Simulation summary

Task: estimate the SevenNet-0+D3(BJ) (machine-learned potential) result for Ac2SiCl2 (P-3m1, #164).
Answer: C44 28.27 GPa

Task: estimate the MACE-MPA-0 (machine-learned potential) result for iron indium gallium nitride (Fe4InGaN2) (P-6m2, #187).
Answer: C44 63.14 GPa, polycrystalline Poisson's ratio ν (Hill average) 0.270, longitudinal sound velocity vl (polycrystalline) 4.761 km/s, isotropic aggregate VS 2.671 km/s and ΘD (elastic) 393.8 K

Task: estimate the PET-OMAD-S (machine-learned potential) result for Sc5Bi4Se (I4/m).
Answer: C44 24.10 GPa, polycrystalline Poisson's ratio ν (Hill average) 0.263, longitudinal sound velocity vl (polycrystalline) 3.902 km/s, isotropic aggregate VS 2.212 km/s and ΘD (elastic) 250.9 K

Q: What does PET-OMAD-S (machine-learned potential) give for Hf4ZnGaN2 (P-6m2)?
A: The C44 is 91.40 GPa, the polycrystalline Poisson's ratio ν (Hill average) is 0.272, the longitudinal sound velocity vl (polycrystalline) is 4.633 km/s, the isotropic aggregate VS is 2.593 km/s and the ΘD (elastic) is 347.3 K.

Task: estimate the PET-OMat-S (machine-learned potential) result for SbS (P63/mmc, #194).
Answer: C44 21.21 GPa, polycrystalline Poisson's ratio ν (Hill average) 0.353, longitudinal sound velocity vl (polycrystalline) 4.128 km/s, isotropic aggregate VS 1.970 km/s and ΘD (elastic) 232.2 K

Q: What does PET-OMat-S (machine-learned potential) give for zirconium niobium nitride (Zr4NbN5) (R-3m, #166)?
A: The C44 is 165.2 GPa, the polycrystalline Poisson's ratio ν (Hill average) is 0.283, the longitudinal sound velocity vl (polycrystalline) is 7.510 km/s, the isotropic aggregate VS is 4.134 km/s and the ΘD (elastic) is 600.9 K.

Q: What does PET-OMat-S (machine-learned potential) give for intermetallic Hf3FeCo2 (P4/mmm, #123)?
A: The C44 is 59.85 GPa, the polycrystalline Poisson's ratio ν (Hill average) is 0.308, the longitudinal sound velocity vl (polycrystalline) is 4.342 km/s, the isotropic aggregate VS is 2.286 km/s and the ΘD (elastic) is 304.3 K.

Task: estimate the SevenNet-0 (machine-learned potential) result for LuInPbCl6 (P312).
Answer: C44 5.58 GPa, polycrystalline Poisson's ratio ν (Hill average) 0.391, longitudinal sound velocity vl (polycrystalline) 2.423 km/s, isotropic aggregate VS 1.024 km/s and ΘD (elastic) 106.2 K

Q: What does PET-OMAD-S (machine-learned potential) give for intermetallic ScAuAg (P4/mmm, #123)?
A: The C44 is 60.75 GPa and the polycrystalline Poisson's ratio ν (Hill average) is 0.323.

Task: estimate the PET-OMAD-S (machine-learned potential) result for intermetallic Pt2Pb5 (R-3m, #166) (keeping the Pt2Sn5 lattice).
Answer: C44 30.14 GPa, polycrystalline Poisson's ratio ν (Hill average) 0.433, longitudinal sound velocity vl (polycrystalline) 3.160 km/s, isotropic aggregate VS 1.083 km/s and ΘD (elastic) 128.3 K

Task: estimate the DFT (r2SCAN) result for Al6N2P3As (P3m1, #156).
Answer: C44 46.02 GPa, polycrystalline Poisson's ratio ν (Hill average) 0.292, Vickers hardness predicted by an empirical model 7.602 GPa, longitudinal sound velocity vl (polycrystalline) 7.703 km/s, isotropic aggregate VS 4.178 km/s and ΘD (elastic) 538.1 K

Task: estimate the PET-OMat-S (machine-learned potential) result for intermetallic V3Ta5 (P4/mmm, #123).
Answer: C44 20.83 GPa, polycrystalline Poisson's ratio ν (Hill average) 0.427, longitudinal sound velocity vl (polycrystalline) 3.993 km/s, isotropic aggregate VS 1.428 km/s and ΘD (elastic) 189.7 K

Q: What does SevenNet-0 (machine-learned potential) give for Mg4Mn3S6Se (R3m)?
A: The C44 is 16.42 GPa, the polycrystalline Poisson's ratio ν (Hill average) is 0.336, the longitudinal sound velocity vl (polycrystalline) is 5.317 km/s, the isotropic aggregate VS is 2.644 km/s and the ΘD (elastic) is 309.5 K.

Q: What does PET-OMat-S (machine-learned potential) give for titanium molybdenum germanide (TiMo4Ge3) (I4/mmm, #139) (keeping the TiRu4Ge3 lattice)?
A: The C44 is 116.3 GPa, the polycrystalline Poisson's ratio ν (Hill average) is 0.373, the longitudinal sound velocity vl (polycrystalline) is 6.122 km/s, the isotropic aggregate VS is 2.752 km/s and the ΘD (elastic) is 383.3 K.

Q: What does MACE-MPA-0 (machine-learned potential) give for intermetallic Fe2AgGa3 (P4/mmm, #123) (remark: doubtful: it relaxed to a cell whose proportions differ from the given one's by over 8%)?
A: The C44 is 30.47 GPa, the polycrystalline Poisson's ratio ν (Hill average) is 0.393, the longitudinal sound velocity vl (polycrystalline) is 3.989 km/s, the isotropic aggregate VS is 1.673 km/s and the ΘD (elastic) is 234.1 K.

Task: estimate the MACE-MPA-0 (machine-learned potential) result for YHfNi2 (P4/mmm).
Answer: C44 18.83 GPa, polycrystalline Poisson's ratio ν (Hill average) 0.352, longitudinal sound velocity vl (polycrystalline) 3.942 km/s, isotropic aggregate VS 1.886 km/s and ΘD (elastic) 240.9 K

Task: estimate the PET-OMAD-S (machine-learned potential) result for CaNiF6 (R-3).
Answer: C44 33.48 GPa, polycrystalline Poisson's ratio ν (Hill average) 0.183, longitudinal sound velocity vl (polycrystalline) 3.546 km/s, isotropic aggregate VS 2.209 km/s and ΘD (elastic) 308.3 K

Q: What does DFT (PBEsol) give for CdHgSTe (P3m1, #156)?
A: The C44 is 11.28 GPa, the polycrystalline Poisson's ratio ν (Hill average) is 0.369, the longitudinal sound velocity vl (polycrystalline) is 3.171 km/s, the isotropic aggregate VS is 1.443 km/s and the ΘD (elastic) is 156.6 K.

Task: estimate the PET-MAD-S 1.6 (machine-learned potential) result for In3LaAs2 (P-3m1).
Answer: C44 13.00 GPa and polycrystalline Poisson's ratio ν (Hill average) 0.420

Q: What does PET-MAD-S 1.6 (machine-learned potential) give for In2PSb (P3m1, #156)?
A: The C44 is 19.86 GPa, the polycrystalline Poisson's ratio ν (Hill average) is 0.301, the Vickers hardness predicted by an empirical model is 3.580 GPa, the longitudinal sound velocity vl (polycrystalline) is 3.976 km/s, the isotropic aggregate VS is 2.121 km/s and the ΘD (elastic) is 226.7 K.

Q: What does SevenNet-0 (machine-learned potential) give for barium magnesium copper phosphide (BaMgCu2P2) (P-3m1, #164)?
A: The C44 is 23.39 GPa, the polycrystalline Poisson's ratio ν (Hill average) is 0.369, the longitudinal sound velocity vl (polycrystalline) is 4.682 km/s, the isotropic aggregate VS is 2.134 km/s and the ΘD (elastic) is 268.0 K.

Q: What does rev-vdW-DF2 give for SnSe2 (stannic selenide) (R-3m, #166) (keeping the ZrSe2 lattice)?
A: The C44 is 5.66 GPa and the polycrystalline Poisson's ratio ν (Hill average) is 0.290.

Task: estimate the PET-MAD-S 1.6 (machine-learned potential) result for Ta2NbMo3 (R-3m).
Answer: C44 57.56 GPa, polycrystalline Poisson's ratio ν (Hill average) 0.368, longitudinal sound velocity vl (polycrystalline) 4.572 km/s, isotropic aggregate VS 2.091 km/s and ΘD (elastic) 272.1 K

Q: What does DFT (PBEsol) give for bismuth indium zirconium telluride (Bi3In3ZrTe8) (R-3m, #166)?
A: The C44 is 32.03 GPa, the polycrystalline Poisson's ratio ν (Hill average) is 0.244, the longitudinal sound velocity vl (polycrystalline) is 2.941 km/s, the isotropic aggregate VS is 1.712 km/s and the ΘD (elastic) is 175.7 K.